| Compound | System | Theory | Remark | Forward activation barrier from the adsorbed reactant [eV] |
|---|---|---|---|---|
| H2O(ads) → OH(ads) + H(ads) on acetylacetonate-covered Ir(111) (3.1 ligands/nm²) | 1.61 nm² cell, acac: acetylacetonate | RPBE//rev-vdW-DF2 | the layer rearranges into a lower form than its reference; the layer has a lower arrangement that the search missed; the barrier may be too high, as the path starts above the reactants' lowest state; counts from the reactant's rearranged layer; the top may be too high, as its layer is in a higher form than the reactant's; the search may have missed a lower arrangement of the layer; the top lies below the separated reactants or products | 0.89 |
| reaction Rh(acac)(cod)* → Rh(CH3C(O)CHC(CH2)O)(cod)* + H* on Rh(211) precovered with 7.3 CO per nm² | 1.78 nm² cell, acac: acetylacetonate, cod: 1,5-cyclooctadiene | RPBE//rev-vdW-DF2 | the barrier may be too high, as the path starts above the reactants' lowest state; the reactant is unbound in this method, so this means little | 1.43 |
| reaction AlCpCl* → AlCl* + (Cp)* on Al-terminated NiAl(100) | - | r2SCAN+rVV10//rev-vdW-DF2 | the same calculation in rev-vdW-DF2 missed its lab check; an adsorbate's ring lies on the surface, and has nearly left its metal | 1.26 |
| the reaction Ti(CH3)Cl3* → Ti(CH2)Cl3* + H* on Si-terminated C54-TiSi2(111) precovered with 8.8 CH3 per nm² | 1.36 nm² cell | RPBE//rev-vdW-DF2 | the surface itself rearranges; an adsorbed state may be short-lived; it may split as it lands; the layer rearranges into a higher form than its reference, and a lower one may exist; may include a further rebuilding of the surface; the reactant is unbound in this method, so this means little | 3.83 |